DFT results

Formula  Symmetry  Functional  Result  observed
Ba2NH  P63/mmc  r²SCAN+rVV10  calculated E<sub>g</sub> (direct) 1.90 eV  -
ThSeS  #62  r²SCAN  calculated bandgap energy 0.87 eV  -
CuNbO3F  P-1  r²SCAN  largest atom-resolved magnetic moment 0.69 μB; magnetic polarization J 0.00 T; energy by which FM order is favored over the best competing order -3 meV per magnetic atom  -
cubic BaTiO<sub>3</sub>  -  HSE06  calculated E<sub>g</sub> (direct) 3.32 eV  band gap = 3.41 eV (thermal gap from high-temperature equilibrium conductivity (above 600 C), conductivity minimum vs PO2)